DFT results

With r²SCAN on HSE06 geometries, we obtain for the F-vacancy pair (F_O–V_O) in theta-Al2O3 (charge 0, spin 1/2, on the O site with 3 Al at a mean 1.83 Å and the O site with 3 Al at a mean 1.79 Å, about C1 symmetry, nucleus: O with 4 Al at 1.79 to 2.04 Å, 3.06 Å from the atom with the most spin) (remark: in a test radical the isotropic part was over 25% off the all-electron value) an isotropic ¹⁷O hyperfine coupling a of -65.6 MHz and an axial ¹⁷O hyperfine coupling b (A∥ = a + 2b) of -6.21 MHz.